Simulation summary

Within SCAN, a neutral Si vacancy (3-fold site) in Ge5Si2C5 [Pm] (24-atom cell, from the pure elements) (remark: doubtful: it includes the strain energy of another functional's geometry) is found to have an energy of formation of 1.03 eV. Within PBE, neutral V_Pb (site 2 of 2) in HfO6Pb2Zr [#160] (pure-element reservoirs, 30-atom supercell) is found to have an energy of formation of 4.63 eV. Within PBE, neutral Ti_Al (site 5 of 5) in Al4CuTi [#65] (pure-element reservoirs, 24-atom supercell) is found to have an energy of formation of 0.63 eV. Within PBE, a neutral Al vacancy in Al4P2AsSb [P-42m] (32-atom cell, from the pure elements) is found to have an energy of formation of 3.36 eV. Within LDA, neutral V_Zn (site 2 of 2) in Ge2N6SiZn3 [#12] (pure-element reservoirs, 36-atom supercell) (remark: doubtful: it includes the strain energy of another functional's geometry) is found to have an energy of formation of 2.16 eV. Neutral O_i in orthorhombic BaO3Ti (+2.4% biaxial (001) strain, 30-atom supercell, elemental reference states) was studied in r²SCAN (remark: doubtful: it includes the strain energy of another functional's geometry), where its energy of formation equals 2.36 eV. Neutral V_I in CsI3Mn [#194] (pure-element reservoirs, 30-atom supercell) was studied in PBE, where its energy of formation equals 2.33 eV. Within PBE, neutral V_In (next to 3 As and 1 Sb) in AsGaIn2Sb2 [#156] (pure-element reservoirs, 24-atom supercell) is found to have an energy of formation of 2.59 eV. Neutral V_Pb in F4Pb [#139] (Pb-rich limit, 25-atom supercell) was studied in PET-OMat-S+D3(BJ) (machine-learned potential), where its energy of formation equals 11.94 eV. A neutral N interstitial in B2 RuAl [Pm-3m] (32-atom cell, Al-rich) was studied in PBE, where its energy of formation equals 0.68 eV. Neutral Mo_W in C3MoW2 [#187] (pure-element reservoirs, 24-atom supercell) was studied in LAK (remark: doubtful: it includes the strain energy of another functional's geometry), where its energy of formation equals -0.01 eV. Within BLYP, neutral V_O (site 5 of 5) in K2NbO6Ta [#6] (pure-element reservoirs, 30-atom supercell) (remark: doubtful: it includes the strain energy of another functional's geometry) is found to have an energy of formation of 5.25 eV. Neutral La_i in InLa6Mg [#8] (pure-element reservoirs, 24-atom supercell) was studied in PBE, where its energy of formation equals 1.33 eV. Within BLYP, neutral V_O (next to 1 Co, 1 Ge and 2 Mg) in CoGeMgO4 [#74] (pure-element reservoirs, 28-atom supercell) (remark: doubtful: it includes the strain energy of another functional's geometry) is found to have an energy of formation of 4.45 eV. Neutral V_Se in MnSe [#164] (Se-rich limit, 36-atom supercell) was studied in LAK (remark: doubtful: it includes the strain energy of another functional's geometry), where its energy of formation equals 2.87 eV. Neutral Si_Te in GeHf2SiTe2 [#115] (pure-element reservoirs, 24-atom supercell) was studied in MACE-MPA-0 (machine-learned potential), where its energy of formation equals 1.60 eV. A neutral Sb vacancy (site 7 of 7) in Zr4GeSb7 [Pm] (24-atom cell, from the pure elements) was studied in LDA (remark: doubtful: it includes the strain energy of another functional's geometry), where its energy of formation equals 1.67 eV. A neutral P-on-N antisite in Ga4NP3 [P-4m2] (32-atom cell, from the pure elements) was studied in r2SCAN+D4, where its energy of formation equals -0.69 eV. Within MACE-MPA-0 (machine-learned potential), neutral V_B (site 2 of 2) in B2CoFe [#31] (pure-element reservoirs, 32-atom supercell) is found to have an energy of formation of 1.12 eV. Within PBE, neutral V_Sb in Na3O3Sb [#217] (pure-element reservoirs, 28-atom supercell) (remark: doubtful: it includes the strain energy of another functional's geometry) is found to have an energy of formation of 7.09 eV. Within PET-OMat-S (machine-learned potential), neutral V_Cd in wurtzite CdS (S-rich limit, 36-atom supercell) is found to have an energy of formation of 2.42 eV. Neutral H_i in SSeSn [#109] (pure-element reservoirs, 24-atom supercell) was studied in PBEsol, where its energy of formation equals 0.21 eV. Within LDA, neutral V_Ga in AlGaInPSb2 [#4] (pure-element reservoirs, 24-atom supercell) (remark: doubtful) is found to have an energy of formation of 2.00 eV. Within PBE, neutral V_Nb in fluorite-type H2Nb (Nb-rich limit, 48-atom supercell) is found to have an energy of formation of 1.51 eV.